Computed values

alpha-quartz SiO2 (P3221), As on Si's site next to F on O's site, charge +1, spin 1/2, about C1 symmetry, nucleus: O with 1 Si at 1.66 Å and 1 As at 1.72 Å, 1.72 Å from the atom with the most spin | HSE06 hybrid DFT (remark: this charge is never the stable one) | smallest-magnitude principal value of the ¹⁷O hyperfine tensor 4.30 MHz | oxygen-17 hyperfine interaction tensor eigenvalue with the middle absolute value 4.93 MHz | principal component of A(¹⁷O) with the largest absolute value -73.6 MHz | core-polarization contribution to the ¹⁷O isotropic hyperfine coupling constant 20.7 MHz
monoclinic HfO2, nitrogen at the oxygen position, charge 0, spin 1/2, on the O site with 3 Hf at a mean 2.08 Å, about C1 symmetry, nucleus: O with 4 Hf at 2.14 to 2.26 Å, 2.95 Å from the atom with the most spin | HSE06 hybrid DFT (remark: this charge is never the stable one) | smallest-magnitude principal value of the ¹⁷O hyperfine tensor -2.70 MHz | oxygen-17 hyperfine interaction tensor eigenvalue with the middle absolute value -2.75 MHz | principal component of A(¹⁷O) with the largest absolute value -10.3 MHz | core-polarization contribution to the ¹⁷O isotropic hyperfine coupling constant 1.82 MHz